Relaxed structures from a DFT study of the reaction Si-CH3 + H2S → Si-SH + CH4 of one molecule with one Si-CH3 bond in hydrogenated amorphous silicon carbide (SiC:H) with 42% H (modelled as Si40C44H60)

They can include metastable forms, forms that only their symmetry keeps from distorting, and reference structures, such as a clean host or a free molecule. Many lattices were held, and may come from another functional. Learned potentials proposed many of the starting structures, and made any amorphous part.

A cell of the film after the reaction, with the volatile product taken out (43 C, 58 H, 1 S and 40 Si atoms), relaxed in r2SCAN+rVV10:
142
Lattice="10.943 0.0954 0.0464 0.0958 11.2304 -0.11 0.0471 -0.1086 11.5707" pbc="T T T"
H 0.642 7.481 -0.072
Si 9.478 3.251 0.018
C 7.747 4.091 0.049
Si 8.255 5.882 0.026
H 7.024 8.026 0.093
H 7.771 11.015 0.086
H 2.936 1.214 0.163
C 6.746 6.969 0.204
H 5.476 11.145 0.229
Si 3.892 4.483 0.364
H 9.94 9.825 0.426
C 10.731 10.571 0.56
Si 1.454 9.648 0.687
Si 2.934 7.008 0.819
C 1.261 7.802 0.769
H 2.651 3.977 1.023
H 10.472 6.051 1.03
C 4.352 8.197 1.146
C 9.46 6.035 1.449
C 6.862 1.93 1.505
H 10.505 11.14 1.472
H 5.903 1.4 1.592
Si 6.795 3.847 1.675
C 5.21 4.955 1.661
Si 5.692 6.881 1.713
H 0.734 7.513 1.68
H 0.21 2.981 1.775
C 10.054 3.104 1.797
H 9.319 7.015 1.907
H 2.671 0.082 2.045
H 2.852 6.077 1.981
C 2.381 10.311 2.167
H 9.699 2.203 2.314
H 7.452 1.544 2.352
H 4.724 4.659 2.599
Si 3.744 9.127 2.628
Si 9.442 4.648 2.707
H 7.54 7.791 2.987
H 1.713 10.428 3.029
C 7.67 4.374 3.289
C 6.595 7.345 3.35
H 4.535 1.238 3.386
H 3.046 8.008 3.364
S 10.419 8.054 3.739
H 9.233 0.264 3.829
H 10.376 4.91 3.835
H 7.705 3.475 3.933
C 4.875 9.818 3.9
H 4.512 5.728 3.979
H 11.007 11.094 4.039
H 2.027 1.549 4.122
H 0.692 8.346 4.137
H 5.216 2.9 4.292
Si 6.912 5.792 4.341
H 7.411 0.561 4.399
Si 4.981 0.357 4.493
C 10.014 11.149 4.5
Si 6.096 8.651 4.662
C 5.083 5.515 4.893
H 2.539 3.831 5.053
Si 9.494 9.462 5.066
C 6.671 0.757 5.182
H 9.134 5.971 5.215
H 2.355 9.173 5.28
H 6.745 1.819 5.43
Si 4.862 3.766 5.436
H 2.797 6.788 5.367
Si 3.765 9.644 5.446
C 7.668 9.268 5.497
Si 2.385 1.541 5.572
H 9.688 2.428 5.604
C 8.179 6.096 5.747
H 0.848 5.91 5.827
C 3.717 0.274 5.902
C 3.022 3.324 5.919
Si 10.03 1.062 6.085
H 0.165 4.314 6.084
Si 4.106 6.618 6.066
H 1.2 10.99 6.112
C 4.892 8.299 6.212
C 0.925 0.813 6.519
Si 7.293 10.89 6.514
C 0.694 5.135 6.586
Si 8.295 7.854 6.633
C 6.143 3.8 6.804
H 10.922 8.263 6.797
C 9.982 8.817 6.756
Si 7.817 4.696 7.039
H 6.375 2.794 7.163
Si 2.303 4.472 7.292
H 9.874 3.226 7.415
H 10.971 5.627 7.407
C 8.824 0.43 7.454
H 5.186 1.765 7.506
Si 4.4 0.538 7.591
C 3.7 5.705 7.657
C 5.859 10.534 7.812
H 1.295 7.267 7.946
Si 5.617 8.634 7.941
C 8.975 3.435 8.003
H 2.688 9.585 8.034
Si 9.799 10.141 8.122
Si 5.012 4.444 8.173
C 7.344 7.907 8.256
Si 1.249 0.795 8.351
H 0.407 1.904 8.837
H 9.37 4.049 8.821
Si 7.605 6.105 8.798
C 3.099 1.009 8.927
Si 8.549 1.765 8.86
C 1.572 7.462 8.986
C 0.398 10.573 9.019
C 2.032 3.835 9.052
H 1.102 3.311 9.24
Si 3.291 6.712 9.211
Si 1.763 9.307 9.201
Si 3.615 2.853 9.329
Si 8.064 9.295 9.426
C 6.156 5.07 9.485
C 4.728 7.916 9.481
Si 6.426 11.044 9.506
H 0.82 6.976 9.613
H 1.989 4.738 9.67
H 9.89 5.497 9.724
C 6.906 1.623 9.786
H 9.492 7.198 9.945
C 9.076 6.187 9.956
Si 6.411 3.416 10.396
Si 5.454 6.448 10.492
Si 3.335 0.186 10.629
C 9.402 1.553 10.617
H 8.506 8.792 10.748
Si 10.811 0.372 10.79
C 2.605 9.758 10.769
C 5.155 10.702 10.823
C 4.643 3.016 10.925
C 3.666 5.934 10.937
H 1.077 1.113 11.006
H 10.51 4.059 10.959
Si 4.345 9.015 10.992
Si 7.744 1.128 11.451
H 4.641 2.122 11.555

A cell of the film after the reaction, with the volatile product taken out (43 C, 58 H, 1 S and 40 Si atoms), relaxed in r2SCAN+rVV10:
142
Lattice="10.943 0.0954 0.0464 0.0958 11.2304 -0.11 0.0471 -0.1086 11.5707" pbc="T T T"
H 0.635 7.446 -0.053
Si 9.472 3.239 0.026
Si 8.252 5.875 0.03
C 7.742 4.083 0.053
H 7.023 8.02 0.092
H 7.757 11.007 0.093
H 2.927 1.203 0.172
C 6.744 6.963 0.207
H 5.463 11.138 0.235
Si 3.888 4.477 0.368
H 9.919 9.811 0.399
C 10.717 10.546 0.559
Si 1.449 9.63 0.691
Si 2.941 6.999 0.819
C 1.26 7.782 0.778
H 2.645 3.973 1.027
H 10.471 6.034 1.032
C 4.35 8.194 1.146
C 6.855 1.924 1.511
C 9.46 6.019 1.452
H 10.477 11.126 1.461
H 5.897 1.393 1.605
Si 6.788 3.843 1.679
C 5.206 4.952 1.663
Si 5.69 6.881 1.718
H 0.776 7.46 1.7
H 0.203 2.964 1.785
C 10.047 3.089 1.807
H 9.316 6.981 1.944
H 2.859 6.069 1.981
H 2.627 0.068 2.09
C 2.356 10.284 2.184
H 9.69 2.188 2.322
H 7.448 1.544 2.358
H 4.72 4.658 2.602
Si 3.735 9.112 2.636
Si 9.436 4.636 2.711
H 10.242 8.871 2.654
H 7.54 7.78 3.009
H 1.683 10.354 3.048
C 7.663 4.371 3.293
H 4.516 1.238 3.396
C 6.585 7.346 3.357
H 3.065 7.98 3.371
H 9.191 0.318 3.84
H 10.37 4.912 3.838
S 10.447 8.124 3.753
H 7.694 3.474 3.938
C 4.862 9.818 3.903
H 4.504 5.723 3.984
H 10.969 11.122 4.027
H 2.012 1.545 4.127
H 5.208 2.898 4.294
Si 6.901 5.791 4.342
H 7.387 0.555 4.407
Si 4.962 0.354 4.5
C 9.979 11.176 4.492
Si 6.082 8.654 4.668
C 5.075 5.509 4.897
H 2.532 3.826 5.056
Si 9.469 9.485 5.061
C 6.65 0.759 5.191
H 9.122 5.962 5.208
H 2.34 9.16 5.275
H 6.729 1.821 5.432
Si 4.854 3.761 5.439
H 2.789 6.778 5.371
Si 3.743 9.635 5.447
C 7.646 9.279 5.511
Si 2.372 1.536 5.576
H 9.672 2.442 5.621
C 8.171 6.094 5.746
H 0.859 5.899 5.82
C 3.699 0.267 5.909
C 3.014 3.318 5.922
Si 10.013 1.071 6.092
H 0.159 4.31 6.087
Si 4.097 6.614 6.068
H 1.179 10.99 6.11
C 4.879 8.295 6.215
C 0.907 0.814 6.522
Si 7.271 10.891 6.522
C 0.69 5.132 6.584
Si 8.28 7.855 6.629
C 9.971 8.806 6.733
C 6.136 3.794 6.808
H 10.921 8.267 6.767
Si 7.809 4.692 7.041
H 6.369 2.788 7.166
Si 2.297 4.467 7.295
H 9.877 3.235 7.443
H 10.968 5.635 7.399
C 8.812 0.426 7.458
H 5.17 1.76 7.512
Si 4.385 0.533 7.596
C 3.694 5.699 7.661
C 5.844 10.531 7.819
Si 5.605 8.629 7.942
C 8.965 3.432 8.017
H 1.282 7.255 7.954
H 2.684 9.576 8.039
Si 9.789 10.131 8.11
Si 5.005 4.438 8.176
C 7.334 7.901 8.255
Si 1.237 0.788 8.353
H 0.394 1.891 8.85
H 9.339 4.046 8.844
Si 7.599 6.1 8.8
C 3.085 1.002 8.934
Si 8.54 1.757 8.866
C 1.565 7.452 8.992
C 0.387 10.559 9.016
C 2.023 3.829 9.053
H 1.094 3.3 9.238
Si 3.286 6.705 9.214
Si 1.756 9.296 9.202
Si 3.606 2.847 9.333
Si 8.056 9.289 9.42
C 6.152 5.064 9.489
C 4.721 7.91 9.484
Si 6.415 11.04 9.51
H 0.816 6.969 9.625
H 1.974 4.731 9.673
H 9.886 5.495 9.723
C 6.898 1.617 9.793
C 9.071 6.181 9.959
H 9.486 7.193 9.95
Si 6.405 3.41 10.4
Si 5.451 6.441 10.495
Si 3.324 0.179 10.635
C 9.394 1.54 10.626
H 8.504 8.787 10.741
Si 10.801 0.355 10.787
C 2.595 9.747 10.774
C 5.145 10.697 10.826
C 4.635 3.009 10.93
C 3.663 5.925 10.938
H 1.069 1.088 11.014
H 10.506 4.044 10.967
Si 4.339 9.008 10.995
Si 7.733 1.121 11.457
H 4.634 2.115 11.559

A cell of the film with the gas or its products, at a minimum along the reaction's path (44 C, 62 H, 1 S and 40 Si atoms), relaxed in r2SCAN+rVV10:
147
Lattice="11.5108 0.0147 0.3365 0.017 11.3964 0.351 0.337 0.3487 11.2962" pbc="T T T"
H 0.655 6.527 0.329
C 2.798 0.821 0.36
H 7.404 1.315 0.41
Si 1.053 1.502 0.521
H 2.723 4.299 0.534
H 10.46 3.765 0.582
C 3.732 3.881 0.62
H 8.883 6.265 0.643
H 6.607 8.107 0.572
C 7.998 0.564 0.977
Si 10.331 8.128 1.019
C 11.103 0.358 1.072
H 5.328 10.212 1.155
Si 9.587 1.524 1.318
H 6.835 5.503 1.489
C 9.403 6.624 1.542
H 3.986 3.821 1.682
H 10.141 5.845 1.789
Si 1.675 8.967 1.759
Si 3.527 0.088 1.963
C 0.981 2.558 2.082
H 1.683 3.4 2.116
C 5.23 10.575 2.185
Si 6.699 0.232 2.338
H 1.905 5.762 2.281
H 4.705 6.753 2.332
H 6.697 8.53 2.423
H 6.179 1.625 2.542
H 7.752 4.355 2.457
C 7.139 5.266 2.52
C 11.226 8.948 2.492
H 11.493 2.998 2.57
H 9.604 1.992 2.736
Si 2.312 7.106 2.768
H 8.283 9.06 2.839
Si 11.007 10.723 2.934
Si 8.276 6.709 2.986
C 2.748 9.922 2.985
H 3.752 2.318 3.144
H 6.235 5.027 3.075
C 4.182 7.259 3.159
C 7.469 8.392 3.186
C 3.33 1.325 3.335
Si 4.419 9.177 3.264
H 9.627 10.879 3.443
Si 1.481 1.52 3.614
H 11.425 5.058 3.856
C 0.631 11.22 4.081
H 3.826 0.935 4.232
C 1.232 7.786 4.247
Si 10.874 8.148 4.261
H 4.118 4.859 4.355
H 1.895 5.129 4.37
C 7.278 11.094 4.413
C 9.386 6.714 4.498
Si 1.798 9.747 4.554
H 8.312 11.41 4.552
H 6.652 0.311 4.746
H 0.649 3.49 4.712
Si 4.517 6.252 4.746
H 8.58 3.771 4.785
Si 6.919 9.281 4.776
H 6.468 4.848 4.994
Si 10.473 5.318 4.977
C 5.071 9.327 5.001
H 9.78 0.491 5.136
C 1.233 2.665 5.13
H 10.048 2.831 5.056
H 2.234 3.1 5.276
C 9.523 3.746 5.348
Si 1.602 6.271 5.262
C 6.281 5.838 5.428
H 4.807 8.361 5.461
Si 7.992 6.654 5.848
C 10.59 9.222 5.825
Si 11.002 11.097 5.823
H 4.518 0.414 5.874
C 3.204 6.671 6.127
C 7.569 8.391 6.324
Si 4.397 10.337 6.414
H 5.976 5.594 6.46
C 11.489 5.991 6.462
C 2.518 9.878 6.45
H 8.261 11.55 6.586
Si 0.586 2.191 6.844
H 3.435 5.936 6.914
Si 11.401 7.855 7.045
Si 9.076 9.22 6.952
C 11.539 0.405 7.123
Si 2.331 8.106 7.068
Si 9.192 3.851 7.177
C 8.46 5.61 7.411
C 8.475 10.97 7.487
H 8.137 2.875 7.574
H 5.396 7.219 7.578
Si 0.277 4.977 7.667
H 7.442 5.332 7.732
H 1.73 4.644 7.761
Si 6.392 8.294 7.786
C 5.5 9.928 7.925
Si 1.526 10.838 7.914
H 3.786 0.467 7.985
H 6.393 1.121 8.014
C 10.803 3.41 8.077
C 10.012 8.158 8.281
C 2.841 0.359 8.534
H 4.514 2.902 8.494
Si 6.889 11.103 8.488
Si 9.974 11.47 8.482
Si 2.172 2.115 8.642
Si 8.894 6.788 8.817
H 4.864 9.89 8.821
C 2.727 7.852 8.876
H 2.57 6.778 9.062
H 3.794 8.035 9.056
C 3.681 3.097 9.181
H 3.52 4.183 9.192
H 11.55 5.844 9.192
C 7.341 7.718 9.333
H 6.853 2.923 9.532
Si 10.413 9.5 9.504
C 0.646 10.117 9.471
C 9.926 0.96 9.738
Si 10.686 2.683 9.849
H 6.646 7.002 9.801
C 0.915 2.084 9.991
S 7.047 4.183 9.952
H 9.415 6.041 9.991
Si 1.695 8.756 10.153
C 7.245 10.719 10.264
Si 11.573 0.365 10.483
H 11.49 7.045 10.542
H 4.797 11.105 10.524
Si 7.713 8.959 10.696
Si 3.342 11.25 10.664
H 6.385 11.081 10.828
H 5.54 2.047 11.02
Si 4.159 2.611 10.966
C 0.509 7.615 10.97
Si 8.795 11.292 11.114
H 6.798 3.862 11.231
C 9.503 9.468 11.169
H 9.102 3.906 11.427
H 4.744 4.947 11.438
C 2.78 9.606 11.366
C 10.068 3.401 11.472
H 3.71 9.027 11.523

A cell of the film with the gas or its products, at a minimum along the reaction's path (44 C, 62 H, 1 S and 40 Si atoms), relaxed in r2SCAN+rVV10:
147
Lattice="11.5108 0.0147 0.3365 0.017 11.3964 0.351 0.337 0.3487 11.2962" pbc="T T T"
C 2.862 0.843 0.241
H 7.415 1.329 0.352
Si 1.099 1.515 0.407
C 3.997 3.853 0.503
H 10.218 3.859 0.478
H 3.045 4.396 0.465
H 6.551 8.253 0.493
H 9.006 6.188 0.633
C 7.995 0.557 0.905
Si 10.322 8.175 0.923
C 11.142 0.364 0.955
H 5.239 10.076 1.022
Si 9.608 1.511 1.216
H 6.441 6.631 1.231
C 9.479 6.649 1.505
H 4.288 3.735 1.551
Si 1.628 8.986 1.669
H 10.261 5.954 1.845
Si 3.529 0.062 1.857
C 1.042 2.582 1.957
H 7.276 2.873 2.034
H 1.794 3.382 1.979
H 0.066 3.062 2.086
S 6.678 5.605 2.073
C 5.186 10.446 2.052
Si 6.623 0.146 2.19
H 1.759 5.779 2.183
H 5.911 1.441 2.274
H 4.547 6.709 2.285
H 6.903 8.8 2.299
C 11.182 8.986 2.414
H 9.778 1.958 2.617
Si 2.2 7.108 2.689
Si 10.999 10.764 2.837
Si 8.298 6.855 2.881
H 8.457 9.22 2.948
C 2.704 9.925 2.896
H 3.77 2.291 3.047
C 7.508 3.063 3.076
H 8.269 3.84 3.111
C 4.043 7.234 3.102
C 7.588 8.555 3.117
C 3.335 1.302 3.237
Si 4.349 9.123 3.175
H 9.616 10.964 3.33
Si 1.485 1.536 3.511
H 7.887 2.171 3.568
H 6.588 3.379 3.572
H 11.303 4.993 3.831
C 0.603 11.25 3.992
H 3.823 0.907 4.135
C 1.158 7.804 4.17
Si 10.826 8.18 4.188
H 4.047 4.83 4.322
H 1.813 5.161 4.272
C 7.187 11.136 4.317
C 9.291 6.691 4.45
H 8.231 11.439 4.423
Si 1.755 9.768 4.463
H 6.574 0.389 4.623
H 0.549 3.463 4.58
H 6.459 4.984 4.649
Si 4.439 6.234 4.668
Si 6.881 9.323 4.706
C 5.032 9.304 4.901
H 9.742 0.52 5.032
C 1.194 2.692 5.015
H 8.446 3.85 4.962
Si 10.384 5.307 4.965
H 9.88 2.831 5.066
H 2.164 3.197 5.137
Si 1.535 6.29 5.184
C 6.225 5.836 5.297
C 9.429 3.762 5.422
H 4.795 8.341 5.38
C 10.539 9.251 5.749
Si 10.966 11.132 5.728
H 4.487 0.408 5.756
Si 7.9 6.659 5.803
C 3.138 6.675 6.051
H 5.944 5.351 6.249
C 7.522 8.416 6.253
Si 4.361 10.334 6.307
C 11.431 6.014 6.402
C 2.479 9.889 6.351
H 8.239 11.571 6.482
Si 0.573 2.226 6.746
H 3.355 5.943 6.845
Si 9.029 9.244 6.876
C 11.513 0.441 7.025
Si 11.35 7.878 6.972
Si 2.287 8.122 6.981
Si 9.152 3.881 7.235
C 8.369 5.632 7.401
C 8.444 11.001 7.393
H 5.377 7.21 7.482
Si 0.246 5.021 7.618
H 1.705 4.729 7.724
Si 6.342 8.313 7.71
H 8.125 2.93 7.755
H 7.363 5.334 7.752
C 5.459 9.946 7.826
Si 1.504 10.865 7.808
H 3.773 0.477 7.871
H 6.332 1.145 7.871
C 10.809 3.443 8.031
C 9.959 8.174 8.208
C 2.83 0.382 8.427
H 4.501 3.025 8.361
Si 6.849 11.144 8.377
Si 9.952 11.498 8.386
Si 2.178 2.144 8.535
H 4.821 9.93 8.72
Si 8.825 6.826 8.774
C 2.711 7.882 8.783
H 3.777 8.08 8.946
H 2.57 6.808 8.979
C 3.672 3.149 9.072
H 3.446 4.222 9.132
H 11.475 5.888 9.133
C 7.277 7.763 9.276
Si 10.387 9.527 9.408
C 0.628 10.138 9.359
C 9.936 0.978 9.649
Si 10.7 2.695 9.772
H 6.593 7.045 9.763
C 0.931 2.105 9.894
H 9.311 6.067 9.961
Si 1.676 8.785 10.05
C 7.23 10.787 10.156
Si 11.586 0.378 10.375
H 11.445 7.102 10.436
H 4.784 11.031 10.394
Si 7.676 9.029 10.601
Si 3.343 11.256 10.556
H 5.646 2.071 10.702
H 6.387 11.161 10.739
Si 4.255 2.611 10.815
C 0.485 7.655 10.862
Si 8.788 11.328 11.015
C 9.476 9.495 11.075
H 8.93 3.749 11.245
C 9.963 3.388 11.347
H 5.092 4.837 11.322
C 2.74 9.631 11.28
H 3.665 9.046 11.446
H 0.961 6.902 11.505

A cell of the film after the reaction, with the volatile product taken out (43 C, 58 H, 1 S and 40 Si atoms), relaxed in r2SCAN+rVV10:
142
Lattice="11.5108 0.0147 0.3365 0.017 11.3964 0.351 0.337 0.3487 11.2962" pbc="T T T"
C 2.822 0.883 0.246
H 7.365 1.332 0.335
H 0.617 6.568 0.251
Si 1.056 1.556 0.408
C 4.001 3.88 0.518
H 3.05 4.424 0.518
H 6.575 8.153 0.498
H 8.801 6.35 0.553
C 7.971 0.583 0.892
Si 10.291 8.174 0.935
C 11.092 0.417 0.973
H 5.302 10.232 1.066
Si 9.546 1.571 1.206
H 7.458 4.827 1.352
C 9.349 6.663 1.45
H 4.327 3.75 1.554
H 10.074 5.862 1.66
Si 1.634 9.015 1.67
Si 3.513 0.131 1.864
C 0.992 2.618 1.962
H 1.727 3.434 1.992
C 5.204 10.595 2.096
H 1.853 5.808 2.178
H 4.665 6.781 2.247
Si 6.675 0.249 2.254
H 11.516 3.091 2.434
H 6.646 8.51 2.35
C 11.179 8.999 2.409
H 6.149 1.635 2.461
H 9.592 2.077 2.608
S 6.976 5.022 2.589
Si 2.267 7.147 2.674
H 8.226 9.073 2.752
Si 10.976 10.782 2.838
Si 8.28 6.752 2.928
C 2.713 9.969 2.889
H 3.733 2.357 3.056
C 4.133 7.296 3.062
C 7.421 8.4 3.115
C 3.307 1.363 3.24
Si 4.378 9.208 3.172
H 9.595 10.957 3.338
Si 1.457 1.568 3.508
H 11.366 5.067 3.78
C 0.596 11.268 3.987
H 3.795 0.968 4.139
C 1.192 7.828 4.157
Si 10.841 8.195 4.185
H 4.064 4.889 4.27
H 1.847 5.176 4.269
C 7.248 11.104 4.33
C 9.357 6.747 4.439
Si 1.765 9.794 4.461
H 8.285 11.414 4.469
H 0.595 3.521 4.605
Si 4.473 6.28 4.639
H 6.627 0.329 4.658
H 8.535 3.806 4.697
Si 6.874 9.3 4.701
H 6.405 4.871 4.925
Si 10.429 5.336 4.912
C 5.028 9.354 4.913
H 9.744 0.528 5.049
C 1.198 2.709 5.023
H 9.991 2.861 4.995
H 2.191 3.162 5.164
Si 1.562 6.311 5.171
C 9.461 3.772 5.288
C 6.232 5.874 5.335
H 4.755 8.389 5.371
C 10.552 9.262 5.749
Si 10.969 11.139 5.733
H 4.485 0.444 5.78
Si 7.94 6.675 5.784
C 3.164 6.708 6.034
C 7.526 8.414 6.251
Si 4.361 10.368 6.324
H 5.92 5.653 6.37
C 11.453 6.024 6.379
C 2.481 9.914 6.361
H 8.228 11.573 6.494
Si 0.56 2.231 6.74
H 3.395 5.969 6.819
Si 9.034 9.248 6.872
C 11.51 0.445 7.03
Si 11.362 7.886 6.965
Si 2.293 8.141 6.979
Si 9.14 3.873 7.116
C 8.395 5.627 7.357
C 8.439 10.998 7.399
H 5.349 7.247 7.5
H 8.1 2.915 7.594
Si 0.231 5.015 7.588
H 1.686 4.712 7.714
H 7.385 5.331 7.701
Si 6.343 8.324 7.709
C 5.46 9.959 7.837
Si 1.497 10.878 7.822
H 3.757 0.509 7.884
H 6.351 1.15 7.91
C 10.775 3.44 7.975
C 9.969 8.174 8.203
C 2.814 0.409 8.437
H 4.461 3.082 8.37
Si 6.85 11.141 8.395
Si 9.945 11.496 8.385
Si 2.148 2.166 8.538
Si 8.836 6.815 8.747
H 4.823 9.93 8.732
C 2.686 7.883 8.791
H 2.523 6.81 8.972
H 3.753 8.06 8.973
C 3.63 3.188 9.083
H 3.387 4.256 9.149
H 11.453 5.873 9.11
C 7.288 7.748 9.26
Si 10.381 9.53 9.413
C 0.616 10.152 9.377
C 9.904 0.982 9.642
Si 10.656 2.704 9.733
H 6.601 7.03 9.739
C 0.889 2.132 9.888
H 9.311 6.043 9.931
Si 1.658 8.794 10.067
C 7.212 10.758 10.172
Si 11.551 0.403 10.388
H 4.768 11.092 10.414
H 11.454 7.083 10.462
Si 7.67 8.999 10.614
Si 3.323 11.29 10.564
H 5.608 2.088 10.698
H 6.36 11.134 10.738
Si 4.224 2.646 10.818
C 0.469 7.654 10.892
Si 8.764 11.327 11.02
C 9.468 9.502 11.076
H 8.866 3.744 11.163
C 9.907 3.417 11.294
H 5.078 4.873 11.32
C 2.737 9.656 11.277
H 3.667 9.081 11.446
H 10.478 4.26 11.702

A cell of the film after the reaction, with the volatile product taken out (43 C, 58 H, 1 S and 40 Si atoms), relaxed in r2SCAN+rVV10:
142
Lattice="11.5108 0.0147 0.3365 0.017 11.3964 0.351 0.337 0.3487 11.2962" pbc="T T T"
C 2.887 0.896 0.158
Si 1.121 1.569 0.319
C 4.049 3.899 0.428
H 3.099 4.445 0.405
H 8.873 6.357 0.468
C 8.035 0.594 0.802
Si 10.358 8.188 0.846
C 11.156 0.431 0.883
H 5.368 10.241 0.978
Si 9.609 1.584 1.116
H 7.619 4.767 1.298
C 9.421 6.673 1.365
H 4.352 3.773 1.472
H 10.151 5.878 1.574
Si 1.699 9.028 1.58
Si 3.578 0.142 1.775
C 1.056 2.631 1.873
H 1.79 3.449 1.903
H 0.069 3.088 2.008
C 5.269 10.606 2.007
H 1.911 5.82 2.089
Si 6.741 0.258 2.166
H 4.726 6.789 2.159
H 6.661 8.457 2.283
C 11.245 9.013 2.319
H 6.218 1.644 2.377
H 9.653 2.093 2.516
S 7.053 5.02 2.488
Si 2.33 7.159 2.584
H 8.235 9.078 2.611
Si 11.041 10.795 2.748
Si 8.349 6.755 2.841
C 2.778 9.981 2.8
H 3.799 2.368 2.968
C 4.195 7.305 2.974
C 7.465 8.393 3.021
Si 4.442 9.22 3.084
C 3.372 1.375 3.151
H 9.66 10.969 3.247
Si 1.523 1.581 3.419
H 11.432 5.079 3.693
C 0.661 11.282 3.898
H 3.859 0.979 4.051
C 1.257 7.842 4.068
Si 10.907 8.209 4.095
H 4.128 4.9 4.184
H 1.913 5.19 4.18
C 7.318 11.108 4.238
C 9.423 6.76 4.352
Si 1.831 9.807 4.372
H 8.355 11.414 4.377
H 0.661 3.535 4.516
H 6.699 0.331 4.569
H 8.602 3.822 4.609
Si 4.535 6.292 4.554
Si 6.938 9.305 4.61
H 6.471 4.885 4.827
Si 10.496 5.349 4.825
C 5.092 9.365 4.824
C 1.264 2.723 4.934
H 10.058 2.874 4.907
H 9.809 0.541 4.96
H 2.257 3.176 5.074
Si 1.627 6.325 5.082
C 9.527 3.786 5.2
C 6.296 5.885 5.244
H 4.817 8.401 5.283
Si 11.034 11.153 5.643
H 4.553 0.456 5.691
Si 8.005 6.685 5.697
C 10.615 9.275 5.658
C 3.228 6.721 5.947
H 8.275 0.189 6.053
C 7.591 8.425 6.162
Si 4.427 10.38 6.235
H 5.983 5.656 6.277
C 11.52 6.038 6.291
C 2.546 9.928 6.272
Si 0.626 2.245 6.651
H 3.456 5.982 6.732
Si 9.099 9.261 6.783
C 11.575 0.459 6.941
Si 11.427 7.9 6.875
Si 2.358 8.155 6.891
Si 9.207 3.885 7.027
C 8.459 5.638 7.27
C 8.504 11.01 7.309
H 5.416 7.256 7.412
H 8.168 2.926 7.505
Si 0.3 5.028 7.499
H 1.754 4.72 7.619
H 7.451 5.342 7.615
Si 6.409 8.335 7.621
C 5.525 9.97 7.748
Si 1.562 10.892 7.732
H 3.822 0.522 7.795
H 6.414 1.162 7.82
C 10.841 3.454 7.887
C 10.034 8.187 8.113
C 2.879 0.422 8.348
H 4.53 3.087 8.281
Si 6.915 11.153 8.306
Si 10.01 11.509 8.295
Si 2.215 2.18 8.449
H 4.889 9.941 8.643
Si 8.903 6.828 8.658
C 2.752 7.898 8.701
H 2.591 6.824 8.883
H 3.818 8.076 8.883
C 3.7 3.199 8.992
H 11.53 5.886 9.022
H 3.46 4.269 9.054
C 7.355 7.761 9.172
Si 10.447 9.543 9.323
C 0.682 10.165 9.287
C 9.969 0.996 9.552
Si 10.722 2.717 9.643
H 6.668 7.043 9.653
C 0.956 2.145 9.799
H 9.38 6.057 9.841
Si 1.724 8.808 9.977
C 7.278 10.771 10.082
Si 11.617 0.417 10.298
H 4.835 11.109 10.325
H 11.52 7.097 10.372
Si 7.736 9.012 10.525
Si 3.389 11.304 10.475
H 5.673 2.108 10.619
H 6.426 11.145 10.649
Si 4.286 2.662 10.731
C 0.535 7.668 10.802
Si 8.829 11.339 10.93
C 9.533 9.515 10.987
H 8.922 3.744 11.061
C 9.966 3.428 11.202
H 5.138 4.888 11.244
C 2.803 9.669 11.187
H 3.733 9.093 11.356
H 7.764 1.69 11.542
H 1.021 6.93 11.456
H 10.524 4.279 11.611
H 6.977 8.518 11.705
